Calculated properties

BiFe₇(PO₄)₈ (001) (P1, No. 1) by r2SCAN+U → E_surf 0.60 J/m²
MgInAlO₄ (Cmcm, No. 63) by r2SCAN → bulk modulus B 165 GPa